Simulation summary

initially bare Ir(100), after adsorbing 6.8 I per nm², 1.18 nm² cell
functional: r²SCAN+rVV10
mean Bader charge before modification of surface Ir bonded to 1 I of the added atoms: -0.06 e
mean net atomic charge (Bader) after modification, surface Ir with 1 added I neighbours: 0.00 e
mean Ir–Ir back-bond length before modification, for back bonds that stay intact, surface Ir bonded to 1 of the added I: 2.673 Å
⟨d(Ir–Ir)⟩ of the intact back bonds after modification for surface Ir bonded to 1 of the added I atoms: 2.684 Å

fluorinated anatase-phase TiO2(001) with 4.7 nm⁻² terminal F, after adsorbing 1.6 nm⁻² of HF, 1.28 nm² surface cell
functional: r²SCAN+rVV10
remark: a rebuilt layer, which a real surface needn't reach
mean Bader charge before modification of surface O bonded to 2 H of the added atoms: -1.08 e
mean net atomic charge (Bader) after modification, surface O with 2 added H neighbours: -1.22 e
mean O–Ti back-bond length before modification, for back bonds that stay intact, surface O bonded to 2 of the added H: 1.786 Å
final mean length of surviving O–Ti back bonds at surface O coordinated by 2 added H: 2.117 Å